Calculated properties

GdBiBr6 (space group C2) by r²SCAN+rVV10 shifted to the HSE06 gap => n(0) 2.00, ε∞ 4.01, index of refraction at 589 nm 2.07, long-wavelength refractive-index anisotropy 0.046, double refraction for 589 nm light 0.052, V-number 22
C13H9BrN2O2 (space group P2_1) by r²SCAN+rVV10 shifted to the HSE06 gap => n(0) 2.03, ε∞ 4.12, index of refraction at 589 nm 2.24, long-wavelength refractive-index anisotropy 0.780, double refraction for 589 nm light 1.086, V-number 4.5
LaGdH2Cl4 (space group P-6m2) by r²SCAN+rVV10 shifted to the HSE06 gap => n(0) 1.88, ε∞ 3.55, index of refraction at 589 nm 1.92, long-wavelength refractive-index anisotropy 0.115, double refraction for 589 nm light 0.125, V-number 40
MnInCl2F (space group P4/mmm) by r²SCAN+U shifted to the HSE06 gap => n(0) 2.06, ε∞ 4.25, index of refraction at 589 nm 2.17, long-wavelength refractive-index anisotropy 0.009, double refraction for 589 nm light 0.030, optical absorption edge at 1 μm⁻¹ (direct transitions only) 2.66 eV